DFT results

[r2SCAN] In₂MgRh₄Y [P4/mmm, No. 123]: Drude plasma energy ħΩ_p = 3.73 eV, root-mean-square Fermi velocity = 6.26 ×10⁵ m/s, interconnect figure of merit ρλ = 25.3 ×10⁻¹⁶ Ω m², minimum plasma frequency = 3.69 eV, ω_p,max = 3.80 eV, resistivity × MFP along the best axis = 25.2 ×10⁻¹⁶ Ω m²
[r2SCAN] AsErPt [P6₃/mmc, No. 194]: Drude plasma energy ħΩ_p = 3.18 eV, root-mean-square Fermi velocity = 6.04 ×10⁵ m/s, interconnect figure of merit ρλ = 30.8 ×10⁻¹⁶ Ω m², minimum plasma frequency = 2.72 eV, ω_p,max = 3.94 eV, resistivity × MFP along the best axis = 18.5 ×10⁻¹⁶ Ω m²
[r2SCAN] Ag₉Ga₂Zn [P4/mmm, No. 123]: Drude plasma energy ħΩ_p = 7.35 eV, root-mean-square Fermi velocity = 10.9 ×10⁵ m/s, interconnect figure of merit ρλ = 10.4 ×10⁻¹⁶ Ω m², minimum plasma frequency = 6.93 eV, ω_p,max = 7.55 eV, resistivity × MFP along the best axis = 9.84 ×10⁻¹⁶ Ω m²
[r2SCAN] As₂Mo [C2/m, No. 12]: Drude plasma energy ħΩ_p = 2.78 eV, root-mean-square Fermi velocity = 4.01 ×10⁵ m/s, interconnect figure of merit ρλ = 27.1 ×10⁻¹⁶ Ω m², minimum plasma frequency = 1.91 eV, ω_p,max = 3.78 eV, resistivity × MFP along the best axis = 16.0 ×10⁻¹⁶ Ω m²
[r2SCAN] NiPd4Zn5 [P4/mmm]: Drude plasma energy ħΩ_p = 6.46 eV, root-mean-square Fermi velocity = 8.23 ×10⁵ m/s, interconnect figure of merit ρλ = 10.2 ×10⁻¹⁶ Ω m², minimum plasma frequency = 5.05 eV, ω_p,max = 7.07 eV, resistivity × MFP along the best axis = 8.31 ×10⁻¹⁶ Ω m²
[r2SCAN] BMgNiRh₂ [P4/mmm, No. 123]: Drude plasma energy ħΩ_p = 3.43 eV, root-mean-square Fermi velocity = 3.79 ×10⁵ m/s, interconnect figure of merit ρλ = 17.0 ×10⁻¹⁶ Ω m², minimum plasma frequency = 3.42 eV, ω_p,max = 3.43 eV, resistivity × MFP along the best axis = 16.7 ×10⁻¹⁶ Ω m²
[r2SCAN+rVV10] ordered In₀.₅Ga₂.₅As₂ [R3m, No. 160]: Drude plasma energy ħΩ_p = 2.91 eV, root-mean-square Fermi velocity = 10.2 ×10⁵ m/s, interconnect figure of merit ρλ = 59.4 ×10⁻¹⁶ Ω m², minimum plasma frequency = 0.38 eV, ω_p,max = 3.55 eV, resistivity × MFP along the best axis = 39.8 ×10⁻¹⁶ Ω m²
[r2SCAN] La6Mg5In [Cmmm]: Drude plasma energy ħΩ_p = 2.53 eV, root-mean-square Fermi velocity = 2.53 ×10⁵ m/s, interconnect figure of merit ρλ = 21.4 ×10⁻¹⁶ Ω m², minimum plasma frequency = 2.23 eV, ω_p,max = 2.74 eV, resistivity × MFP along the best axis = 19.9 ×10⁻¹⁶ Ω m²
[r2SCAN] Al₄Rh₂Zr₅ [Pbam, No. 55]: Drude plasma energy ħΩ_p = 2.62 eV, root-mean-square Fermi velocity = 3.56 ×10⁵ m/s, interconnect figure of merit ρλ = 27.6 ×10⁻¹⁶ Ω m², minimum plasma frequency = 1.33 eV, ω_p,max = 3.81 eV, resistivity × MFP along the best axis = 14.3 ×10⁻¹⁶ Ω m²
[r2SCAN] MgPt₅ScSi₂ [P4/mmm, No. 123]: Drude plasma energy ħΩ_p = 3.38 eV, root-mean-square Fermi velocity = 3.97 ×10⁵ m/s, interconnect figure of merit ρλ = 19.5 ×10⁻¹⁶ Ω m², minimum plasma frequency = 3.12 eV, ω_p,max = 3.50 eV, resistivity × MFP along the best axis = 18.1 ×10⁻¹⁶ Ω m²
[r2SCAN] GeLaZn [P6̄m2, No. 187]: Drude plasma energy ħΩ_p = 3.41 eV, root-mean-square Fermi velocity = 4.31 ×10⁵ m/s, interconnect figure of merit ρλ = 19.1 ×10⁻¹⁶ Ω m², minimum plasma frequency = 2.97 eV, ω_p,max = 3.61 eV, resistivity × MFP along the best axis = 18.2 ×10⁻¹⁶ Ω m²
[r2SCAN] LaSrZn₂ [P4/mmm, No. 123]: Drude plasma energy ħΩ_p = 4.04 eV, root-mean-square Fermi velocity = 5.16 ×10⁵ m/s, interconnect figure of merit ρλ = 16.3 ×10⁻¹⁶ Ω m², minimum plasma frequency = 2.66 eV, ω_p,max = 4.58 eV, resistivity × MFP along the best axis = 12.9 ×10⁻¹⁶ Ω m²
[r2SCAN] Ge₆Os₇U₄ [Im3̄m, No. 229]: Drude plasma energy ħΩ_p = 2.15 eV, root-mean-square Fermi velocity = 1.66 ×10⁵ m/s, interconnect figure of merit ρλ = 21.5 ×10⁻¹⁶ Ω m², current spin polarization = -25 %
[r2SCAN] FePuRuU [F4̄3m, No. 216]: Drude plasma energy ħΩ_p = 3.18 eV, root-mean-square Fermi velocity = 2.67 ×10⁵ m/s, interconnect figure of merit ρλ = 14.1 ×10⁻¹⁶ Ω m², current spin polarization = 2 %
[r2SCAN] As₄Cu₃La₂Pt [P4̄m2, No. 115]: Drude plasma energy ħΩ_p = 4.09 eV, root-mean-square Fermi velocity = 6.49 ×10⁵ m/s, interconnect figure of merit ρλ = 21.2 ×10⁻¹⁶ Ω m², minimum plasma frequency = 2.10 eV, ω_p,max = 4.78 eV, resistivity × MFP along the best axis = 16.2 ×10⁻¹⁶ Ω m²
[r2SCAN+rVV10] La₃P₂Te [P3̄m1, No. 164]: Drude plasma energy ħΩ_p = 3.01 eV, root-mean-square Fermi velocity = 6.27 ×10⁵ m/s, interconnect figure of merit ρλ = 34.3 ×10⁻¹⁶ Ω m², minimum plasma frequency = 1.66 eV, ω_p,max = 3.50 eV, resistivity × MFP along the best axis = 25.6 ×10⁻¹⁶ Ω m²
[r2SCAN] Cu₂Pt₅Y₂Zn [P4/mbm, No. 127]: Drude plasma energy ħΩ_p = 3.35 eV, root-mean-square Fermi velocity = 4.53 ×10⁵ m/s, interconnect figure of merit ρλ = 21.4 ×10⁻¹⁶ Ω m², minimum plasma frequency = 2.95 eV, ω_p,max = 4.04 eV, resistivity × MFP along the best axis = 16.5 ×10⁻¹⁶ Ω m²
[r2SCAN] Ge₃La₃Pd₂ [Cmcm, No. 63]: Drude plasma energy ħΩ_p = 2.05 eV, root-mean-square Fermi velocity = 3.07 ×10⁵ m/s, interconnect figure of merit ρλ = 38.7 ×10⁻¹⁶ Ω m², minimum plasma frequency = 1.19 eV, ω_p,max = 2.73 eV, resistivity × MFP along the best axis = 24.4 ×10⁻¹⁶ Ω m²
[r2SCAN] Co₂Ga₅ [P6₃/mmc, No. 194]: Drude plasma energy ħΩ_p = 2.20 eV, root-mean-square Fermi velocity = 4.63 ×10⁵ m/s, interconnect figure of merit ρλ = 49.4 ×10⁻¹⁶ Ω m², minimum plasma frequency = 1.75 eV, ω_p,max = 2.39 eV, resistivity × MFP along the best axis = 43.9 ×10⁻¹⁶ Ω m²
[r2SCAN] AuSb₂Zn [Cm, No. 8]: Drude plasma energy ħΩ_p = 5.31 eV, root-mean-square Fermi velocity = 8.35 ×10⁵ m/s, interconnect figure of merit ρλ = 16.2 ×10⁻¹⁶ Ω m², minimum plasma frequency = 3.77 eV, ω_p,max = 6.72 eV, resistivity × MFP along the best axis = 10.8 ×10⁻¹⁶ Ω m²
[r2SCAN] La5YMg4 [P4/mmm]: Drude plasma energy ħΩ_p = 2.62 eV, root-mean-square Fermi velocity = 3.16 ×10⁵ m/s, interconnect figure of merit ρλ = 25.1 ×10⁻¹⁶ Ω m², minimum plasma frequency = 1.41 eV, ω_p,max = 3.05 eV, resistivity × MFP along the best axis = 18.6 ×10⁻¹⁶ Ω m²
[r2SCAN] VNi6Cu2 [P-62m]: Drude plasma energy ħΩ_p = 4.03 eV, root-mean-square Fermi velocity = 3.26 ×10⁵ m/s, interconnect figure of merit ρλ = 10.4 ×10⁻¹⁶ Ω m², minimum plasma frequency = 2.18 eV, ω_p,max = 6.26 eV, resistivity × MFP along the best axis = 4.43 ×10⁻¹⁶ Ω m²
[r2SCAN] Ga₂GdMg₃Y₂Zn [Amm2, No. 38]: Drude plasma energy ħΩ_p = 2.36 eV, root-mean-square Fermi velocity = 3.48 ×10⁵ m/s, interconnect figure of merit ρλ = 33.2 ×10⁻¹⁶ Ω m², minimum plasma frequency = 1.21 eV, ω_p,max = 3.65 eV, resistivity × MFP along the best axis = 14.3 ×10⁻¹⁶ Ω m²
[r2SCAN] Mn₈Nb₃Sc [Cm, No. 8]: Drude plasma energy ħΩ_p = 1.53 eV, root-mean-square Fermi velocity = 1.35 ×10⁵ m/s, interconnect figure of merit ρλ = 31.0 ×10⁻¹⁶ Ω m², minimum plasma frequency = 1.06 eV, ω_p,max = 1.89 eV, resistivity × MFP along the best axis = 21.8 ×10⁻¹⁶ Ω m²